First-principles data

| formula | space group | theory | absorptive part ε2 of the interband dielectric function averaged from 800 to 2500 nm |
|---|---|---|---|
| Ca₂CuRhN₂ | Pmmm | r2SCAN | 7.8 |